Calculated properties

Compound & System & Functional & Remark & Result \\
\hline
melt-quenched amorphous InGaZnO4 (quench rate 270 K/ps) & O atom (bonded to 2 In and 1 Ga; to 3 In and 1 Ga without the defect; 3.62 Å from the defect) at an O vacancy (charge +2; the missing O was bonded to 1 In, 1 Ga and 1 Zn; nearest metals Zn at 2.1 Å, In at 2.5 Å, Ga at 3.0 Å, Ga at 3.1 Å and Ga at 3.5 Å) & r2SCAN & such values missed their lab check; a learned potential made the glass & quadrupole coupling C_Q of ¹⁷O 4.14 MHz; field-gradient asymmetry η 0.32 \\
In-Ga-Zn oxide (amorphous, 2:1:1 metal atomic ratio) & O atom (bonded to 2 In and 2 Zn; 2.80 Å from the defect) at an O vacancy (charge +2; the missing O was bonded to 2 In and 1 Ga; nearest metals In at 2.2 Å, Ga at 2.7 Å, Zn at 2.7 Å, In at 2.7 Å and Zn at 3.0 Å) & r2SCAN & such values missed their lab check; a learned potential made the glass & quadrupole coupling C_Q of ¹⁷O -2.65 MHz; field-gradient asymmetry η 0.42 \\
amorphous In-Ga-Zn oxide (In:Ga:Zn = 1:1:4) & O atom (bonded to 1 In and 3 Zn; 2.99 Å from the defect) at an O vacancy (charge 0; the missing O was bonded to 4 Zn; nearest metals Zn at 1.5 Å, Zn at 1.8 Å, Zn at 1.9 Å, Zn at 3.2 Å and Zn at 3.3 Å) & r2SCAN & such values missed their lab check; a learned potential made the glass & quadrupole coupling C_Q of ¹⁷O 4.00 MHz; field-gradient asymmetry η 0.32 \\
In-Ga-Zn oxide (amorphous, 1:3:2 metal atomic ratio) & O atom (bonded to 1 In, 1 Ga and 1 Zn; 3.07 Å from the defect) at an O vacancy holding one H (charge +1; as H on metal; the missing O was bonded to 1 In, 1 Ga and 1 Zn; nearest metals Zn at 1.7 Å, Ga at 2.0 Å, In at 2.6 Å, Ga at 3.1 Å and Ga at 3.2 Å) & HSE06 on r2SCAN geometries & such values missed their lab check; a learned potential made the glass & quadrupole coupling C_Q of ¹⁷O 5.31 MHz \\
In-Ga-Zn oxide (amorphous, 1:3:6 metal atomic ratio) & O atom (bonded to 1 In and 2 Zn at 1.89 to 2.10 Å), sample 3, generated by quenching, no defect introduced & LAK on r2SCAN geometries & such values missed their lab check; a learned potential made the glass & quadrupole coupling C_Q of ¹⁷O 2.36 MHz \\
In-Ga-Zn oxide (amorphous, 2:2:1 metal atomic ratio) & O atom (bonded to 1 In, 1 Ga and 1 Zn; 3.90 Å from the defect) at interstitial H (charge +1; as a hydroxyl; nearest metals In at 2.3 Å, In at 2.6 Å, In at 2.7 Å, In at 2.7 Å and Ga at 3.0 Å) & LAK on r2SCAN geometries & such values missed their lab check; a learned potential made the glass; includes a lasting rearrangement of the glass & quadrupole coupling C_Q of ¹⁷O 3.73 MHz \\
In-Ga-Zn oxide (amorphous, 3:1:2 metal atomic ratio) & O atom (bonded to 2 Ga and 1 Zn; 3.63 Å from the defect) at interstitial H (charge -1; as a hydroxyl; nearest metals Zn at 2.2 Å, In at 2.5 Å, In at 2.7 Å, Ga at 3.3 Å and Ga at 3.3 Å) & r2SCAN & such values missed their lab check; a learned potential made the glass; the structure isn't a minimum in HSE06; it may ionize in a larger cell; metals trap two of the electrons, and in HSE06 such forms are almost never as stable as charge +1; includes a lasting rearrangement of the glass; the sign means little, as η is near 1 & quadrupole coupling C_Q of ¹⁷O 6.13 MHz; field-gradient asymmetry η 0.92 \\
In-Ga-Zn oxide (amorphous, 1:4:1 metal atomic ratio) & O atom (neighbours Ga at 1.84 Å (which has 5 O), Ga at 2.09 Å (6 O), In at 2.20 Å (5 O), Ga at 2.25 Å (4 O); 2.43 Å from the defect) at an O vacancy (charge 0; the missing O was bonded to 3 Ga; nearest metals Ga at 1.5 Å, Ga at 1.7 Å, Ga at 2.3 Å, Ga at 3.1 Å and Zn at 3.1 Å) & HSE06 on r2SCAN geometries & such values missed their lab check; a learned potential made the glass & quadrupole coupling C_Q of ¹⁷O 2.77 MHz; field-gradient asymmetry η 0.15 \\
In-Ga-Zn oxide (amorphous, 4:1:1 metal atomic ratio) & O atom (bonded to 1 In, 1 Ga and 1 Zn; 3.79 Å from the defect) at interstitial H (charge -1; as a hydroxyl; nearest metals In at 2.4 Å, Zn at 2.5 Å, In at 2.5 Å, In at 2.8 Å and In at 2.9 Å) & LAK on r2SCAN geometries & such values missed their lab check; a learned potential made the glass; metals trap two of the electrons, and in HSE06 such forms are almost never as stable as charge +1; includes a lasting rearrangement of the glass & quadrupole coupling C_Q of ¹⁷O 4.14 MHz \\
amorphous oxide of Ga and Zn in the atomic ratio 1:1 & O atom (bonded to 2 Ga and 1 Zn at 1.84 to 1.89 Å), sample 1, generated by quenching, no defect introduced & r2SCAN & such values missed their lab check; a learned potential made the glass & quadrupole coupling C_Q of ¹⁷O 5.86 MHz; field-gradient asymmetry η 0.20 \\
amorphous oxide of In and Zn in the atomic ratio 1:3 & O atom (bonded to 3 Zn; to 4 Zn without the defect; 3.09 Å from the defect) at an O vacancy (charge +2; the missing O was bonded to 4 Zn; nearest metals Zn at 2.4 Å, Zn at 2.5 Å, Zn at 2.6 Å, Zn at 2.6 Å and Zn at 3.3 Å) & HSE06 on r2SCAN geometries & such values missed their lab check; a learned potential made the glass; includes a lasting rearrangement of the glass & quadrupole coupling C_Q of ¹⁷O 1.87 MHz \\
amorphous In-Ga-Zn oxide (In:Ga:Zn = 1:1:2) & O atom (bonded to 1 In, 1 Ga and 2 Zn at 1.87 to 2.17 Å), defect-free, quenched sample 2 & r2SCAN with semicore states & such values missed their lab check; a learned potential made the glass; the sign means little, as η is near 1 & quadrupole coupling C_Q of ¹⁷O 2.02 MHz \\
In-Ga-Zn oxide (amorphous, 4:2:3 metal atomic ratio) & O atom (bonded to 2 In and 2 Zn; 3.04 Å from the defect) at an O vacancy holding two H (charge 0; as two H on metals; the missing O was bonded to 2 In and 2 Ga; nearest metals Ga at 1.7 Å, Ga at 2.2 Å, In at 2.4 Å, In at 2.4 Å and Zn at 3.6 Å) & r2SCAN & such values missed their lab check; a learned potential made the glass & quadrupole coupling C_Q of ¹⁷O -1.74 MHz; field-gradient asymmetry η 0.40 \\
amorphous oxide of In and Ga in the atomic ratio 1:2 & O atom (bonded to 1 In and 2 Ga; to 2 In and 2 Ga without the defect; 3.88 Å from the defect) at interstitial H (charge +1; as a hydroxyl; nearest metals Ga at 2.5 Å, In at 2.6 Å, In at 2.6 Å, In at 2.9 Å and In at 2.9 Å) & HSE06 on r2SCAN geometries & such values missed their lab check; a learned potential made the glass; includes a lasting rearrangement of the glass & quadrupole coupling C_Q of ¹⁷O 3.30 MHz \\
amorphous oxide of In and Zn in the atomic ratio 1:1 & O atom (bonded to 4 In at 2.08 to 2.29 Å), sample 3, generated by quenching, no defect introduced & LAK on r2SCAN geometries & such values missed their lab check; a learned potential made the glass & quadrupole coupling C_Q of ¹⁷O 1.61 MHz \\
amorphous In-Ga-Zn oxide (In:Ga:Zn = 10:1:1) & O atom (bonded to 3 In and 1 Zn; 3.84 Å from the defect) at an O vacancy (charge +2; the missing O was bonded to 4 In; nearest metals In at 2.1 Å, In at 2.4 Å, In at 2.6 Å, In at 2.6 Å and Zn at 3.4 Å) & HSE06 on r2SCAN geometries & such values missed their lab check; a learned potential made the glass & quadrupole coupling C_Q of ¹⁷O -2.89 MHz \\